Simulation summary

[PBEsol] Bi₂AuAg₇In₄Sb₂ [Cm, monoclinic] (remark: doubtful: the cell and its end members may not have kept one structure): mixing energy relative to In₂Au₄BiSb and In₂Ag₄BiSb in the Amm2 structure = 0.615 meV atom⁻¹